First-principles data

## pristine MgO(100), surface Mg atom (bonded to 5 O, and to B of the adsorbate; level with the adsorbate-free surface's top heavy atom; one of 2 alike) beside reacted B2H6 (rearranged), coverage 0.71 per nm²
PBEsol ΔSCF on r2SCAN+rVV10 geometries results
remark: its lab check passed, but had no case like this; other products may be lower
Mg 2p3/2 CLS relative to the substrate component: 0.75 eV

## pristine RuAl(110), Mg atom (bonded to 2 C, and to 2 Ru and 2 Al of the surface) of intact adsorbed MgCp2, coverage 1.00 per nm²
r2SCAN ΔSCF on r2SCAN+rVV10 geometries results
remark: not checked against measurements; partly dissociated, with a bond stretched by over 18%; at best metastable, as a reacted form is lower
core-level Mg 2p3/2 binding-energy shift (relative to Mg bonded to 10 C in gaseous MgCp2, after adding the adsorbate-free surface's work function): -2.07 eV
initial-state part of the Mg 2p3/2 shift (relative to Mg bonded to 10 C in gaseous MgCp2, after adding the adsorbate-free surface's work function): 0.89 eV
final-state (screening) part of the Mg 2p3/2 shift (relative to Mg bonded to 10 C in gaseous MgCp2, after adding the adsorbate-free surface's work function): -2.96 eV